Simulation summary

formula  symmetry  method  result
orthorhombic Sc3ZrSn2 intermetallic  Cmmm  DFT (r2SCAN)  shortest Sc–Sn distance 3.01 Å; shortest Sc–Zr distance 3.05 Å
orthorhombic mercury neptunium chloride HgNp2Cl7  Cmmm  r²SCAN+rVV10  shortest Np–Cl distance 2.72 Å; shortest Hg–Cl distance 3.67 Å
monoclinic silver copper fluoride Ag3CuF7  Cm  DFT (r2SCAN)  shortest Cu–F distance 1.90 Å; shortest Ag–F distance 2.13 Å
cubic ZrNi4Ag intermetallic  F-43m  DFT (r2SCAN)  closest Ni–Ni contact distance 2.38 Å; shortest Ni–Ag distance 2.81 Å; shortest Zr–Ni distance 2.81 Å
MgIrZnSi  P-6m2  DFT (r2SCAN)  shortest Ir–Si distance 2.37 Å; shortest Mg–Zn distance 2.71 Å
triclinic C14H12Br4  P-1  r²SCAN+rVV10  shortest C–H distance 1.08 Å; closest C–C contact distance 1.38 Å; shortest C–Br distance 2.00 Å
tetragonal HfZrBi intermetallic  I4mm  DFT (r2SCAN)  shortest Hf–Bi distance 3.11 Å; shortest Zr–Bi distance 3.12 Å
orthorhombic rubidium manganese aluminum telluride RbMnAlTe3  Cmcm  r²SCAN+rVV10  shortest Al–Te distance 2.58 Å; shortest Mn–Te distance 2.93 Å; shortest Rb–Te distance 3.66 Å
monoclinic AgAu2Zn6 intermetallic  C2/m  DFT (r2SCAN)  closest Zn–Zn contact distance 2.63 Å; shortest Au–Zn distance 2.64 Å; shortest Ag–Zn distance 2.65 Å
hexagonal Ba5Ga3Al2Sn intermetallic  P-6m2  DFT (r2SCAN)  closest Ga–Ga contact distance 2.56 Å; shortest Ga–Al distance 2.62 Å; shortest Ba–Ga distance 3.48 Å; shortest Ba–Sn distance 3.56 Å
monoclinic cesium indium uranium telluride CsInUTe3  P21/m  r²SCAN+rVV10  shortest In–Te distance 2.93 Å; shortest U–Te distance 3.05 Å; shortest Cs–Te distance 3.75 Å
trigonal SrTi(AsO4)2  P-3  DFT (r2SCAN)  shortest As–O distance 1.65 Å; shortest Ti–O distance 1.94 Å; shortest Sr–O distance 2.83 Å
tetragonal NbPd12Ga3 intermetallic  P4/mmm  DFT (r2SCAN)  shortest Pd–Ga distance 2.67 Å; shortest Nb–Pd distance 2.75 Å; closest Pd–Pd contact distance 2.75 Å
orthorhombic LaYIr2Ga4 intermetallic  Amm2  DFT (r2SCAN)  shortest Ir–Ga distance 2.56 Å; shortest La–Ir distance 2.86 Å; shortest Y–Ir distance 2.92 Å
monoclinic zirconium titanium iodide ZrTiI6  C2/m  r²SCAN+U+rVV10  shortest Zr–I distance 2.86 Å; shortest Ti–I distance 2.88 Å
tetragonal Ti2PdPt intermetallic  P4/mmm  DFT (r2SCAN)  shortest Ti–Pd distance 2.78 Å; shortest Ti–Pt distance 2.78 Å
rhombohedral rubidium thallium cobalt bromide Rb3Tl3CoBr8  R-3m  r²SCAN+U+rVV10  shortest Co–Br distance 2.66 Å; shortest Tl–Br distance 3.28 Å; shortest Rb–Br distance 3.33 Å
Mn3Ni12In  P4/mmm  DFT (r2SCAN)  closest Ni–Ni contact distance 2.49 Å; shortest Mn–Ni distance 2.50 Å; shortest Ni–In distance 2.54 Å
monoclinic Ba5Ni2 intermetallic  C2/c  DFT (r2SCAN)  shortest Ba–Ni distance 3.05 Å
tetragonal CaSiN2  I-42d  DFT (r2SCAN)  shortest Si–N distance 1.75 Å; shortest Ca–N distance 2.43 Å
tetragonal Ti2WPt intermetallic  P4/mmm  DFT (r2SCAN)  shortest Ti–W distance 2.71 Å; shortest Ti–Pt distance 2.75 Å
TiPt2Cu  I4/mmm  DFT (r2SCAN)  shortest Pt–Cu distance 2.70 Å; shortest Ti–Pt distance 2.70 Å
orthorhombic Y3PdCu3 intermetallic  Imm2  DFT (r2SCAN)  shortest Pd–Cu distance 2.47 Å; closest Cu–Cu contact distance 2.48 Å; shortest Y–Cu distance 2.81 Å; shortest Y–Pd distance 2.85 Å
monoclinic rhodium tin arsenide RhSnAs  P21/c  DFT (r2SCAN)  shortest Rh–As distance 2.40 Å; shortest Rh–Sn distance 2.69 Å
monoclinic Cu3Ti(PO4)4  Pm  DFT (r2SCAN)  shortest P–O distance 1.51 Å; shortest Cu–O distance 1.83 Å; shortest Ti–O distance 1.86 Å
YNi2In3  Cmcm  DFT (r2SCAN)  shortest Ni–In distance 2.61 Å; shortest Y–Ni distance 2.99 Å
tetragonal RuIr6Ga intermetallic  P4/mmm  DFT (r2SCAN)  closest Ir–Ir contact distance 2.68 Å; shortest Ru–Ir distance 2.68 Å; shortest Ir–Ga distance 2.71 Å
tetragonal BaMg2PtAg intermetallic  I4mm  DFT (r2SCAN)  shortest Mg–Pt distance 2.69 Å; shortest Pt–Ag distance 2.84 Å; shortest Ba–Pt distance 3.46 Å
tetragonal Ta3WMo4 intermetallic  P4/mmm  DFT (r2SCAN)  shortest W–Mo distance 2.74 Å; shortest Ta–Mo distance 2.77 Å
tetragonal YMg2Cu4 intermetallic  I4/mmm  DFT (r2SCAN)  closest Cu–Cu contact distance 2.43 Å; closest Mg–Mg contact distance 2.66 Å; shortest Y–Cu distance 2.92 Å
tetragonal LaCeO2Te  I4mm  DFT (r2SCAN)  shortest Ce–O distance 2.36 Å; shortest La–O distance 2.39 Å; shortest Ce–Te distance 3.57 Å
rhombohedral francium palladium oxide FrPd2O3  R-3m  DFT (r2SCAN)  shortest Pd–O distance 2.04 Å; shortest Fr–O distance 2.98 Å